Crystal	System	Theory	Remark	Minimum Ir–Ir bond length [angstrom]	Maximum Ir–Ir bond length [angstrom]	Surface–adsorbate Ir–C bond length [angstrom]
p(2×2)-O/Ir(111) (0.25 ML, fcc hollow)	surface Ir atom (bonded to 9 Ir, and to C of the adsorbate; 1.1 Å below the adsorbate-free surface's top heavy atom) beside the adsorbed product of the step RuCp2 → C10H9Ru* + H* (RuCp2 dissociates at a C-H bond of a ring), surface coverage 0.98 nm⁻²	r2SCAN+rVV10	the product may have lower forms	2.69	2.82	2.02